Computed values

MACE-MPA-0 (machine-learned potential) predicts that Al2 Ga2 P1 Sb3 in Amm2, no. 38 has a transverse speed of sound in a polycrystal of 2.472 km/s and an elastic Debye temperature of 272.3 K.